Computed values

10^20.34 cm⁻³ Nb-doped WS2 from growth at 650 °C and anion share 0.3 / VASP (PBEsol with hybrid band edges) (remark: an upper limit) / log₁₀ of the charge carried by compensating defects in e per cm³ 12
Ge, doped with 10^20.29 cm⁻³ Ga, grown at 550 °C / HSE (25% exact exchange in Si, 33% in Ge) defect energies with mass action (remark: an upper limit) / log₁₀ of the charge carried by compensating defects in e per cm³ 12